- tantalum disilicide (#180), randomly distributed Si vacancies, Si-site fraction 9%, overall site fraction 5.8/100: GGA-PBEsol typical Ta–Ta nearest-neighbor distance 3.18 Å, typical distance d(Ta–Si) to the closest Si atom 2.58 Å, typical Si–Si nearest-neighbor distance 2.54 Å